silver bismuth cobalt fluoride AgBiCo$_2$F$_8$ (Cmmm, No. 65)
functional: r²SCAN+U
theoretical smallest valence-to-conduction band separation at the same k-point: 2.99 eV
theoretical E$_{gap}$ with SO coupling: 2.41 eV

cubic Sr₂HfIrO₆ (Fm-3m, cubic)
functional: DFT (r2SCAN)
Sr 4d PDOS at E$_F$ (states/eV/Sr atom): 0.043
Hf 5d PDOS at E$_F$ (states/eV/Hf atom): 0.030
Ir 5d PDOS at E$_F$ (states/eV/Ir atom): 1.79
O 2p PDOS at E$_F$ (states/eV/O atom): 0.18

potassium yttrium plutonium selenide K$_3$Y$_3$PuSe$_8$ (R$\bar{3}$m, No. 166)
functional: r²SCAN+rVV10
average atomic basin volume of potassium from Bader analysis: 21.8 Å^3
average atomic basin volume of yttrium from Bader analysis: 15.2 Å^3
average atomic basin volume of plutonium from Bader analysis: 20.1 Å^3
average atomic basin volume of selenium from Bader analysis: 39.5 Å^3

Li4Tb3SbS8 (R-3m)
functional: DFT (r2SCAN)
electron effective mass m*: 0.59 m_e

strontium calcium copper hydride SrCaCu$_2$H$_6$ (C2/c, No. 15)
functional: DFT (r2SCAN)
E$_{form}$: -0.36 eV atom⁻¹

sodium neodymium titanium oxide NaNdTiO$_4$ (P4/nmm, No. 129)
functional: DFT (r2SCAN)
G-modulus: 57.4 GPa
E: 150 GPa
ν: 0.30
density ρ: 5.14 g cm⁻³
bulk modulus B: 125 GPa
universal anisotropic index: 0.51

Cs2SiSe3 (C2/m)
functional: r²SCAN + SOC
spin splitting ΔE$_{VB}$: 0.00 meV
spin-splitting parameter α of the valence band: 0.00 eV Å
CB spin splitting: 0.00 meV
conduction-band spin-splitting coefficient α: 0.00 eV Å

intermetallic BaAl$_2$Sn$_2$ (P4/nmm, No. 129)
functional: DFT (r2SCAN)
Ba 5d PDOS at E$_F$ (states/eV/Ba atom): 0.32
Al 3p PDOS at E$_F$ (states/eV/Al atom): 0.30
Sn 5s PDOS at E$_F$ (states/eV/Sn atom): 0.046
Sn 5p PDOS at E$_F$ (states/eV/Sn atom): 0.20

cesium indium oxide CsIn$_3$O$_5$ (Pnma, No. 62)
functional: DFT (r2SCAN)
electron effective mass m*: 0.29 m_e

Na$_2$Sc$_2$TeS$_6$ (C2/m, No. 12)
functional: DFT (r2SCAN)
E$_{form}$: -1.43 eV atom⁻¹

Rb$_3$Pb$_2$Br$_5$Cl$_2$ (I4/mmm, No. 139)
functional: r²SCAN+rVV10
ΔE(VB1–VB2): 0.30 eV

ordered ZrGa$_{0.5}$Al$_{1.5}$ (R$\bar{3}$m, No. 166)
functional: DFT (r2SCAN)
G-modulus: 102 GPa
E: 239 GPa
ν: 0.18
density ρ: 5.31 g cm⁻³
bulk modulus B: 122 GPa
universal anisotropic index: 0.01